Calculated properties

Hf₅ZrGa₂O₂ in Amm2 was studied in HSEsol+SOC (remark: doubtful: it includes the strain energy of another functional's geometry), where its mixing enthalpy with respect to Cmcm Zr₃GaO and Cmcm Hf₃GaO equals 2.081 meV per atom.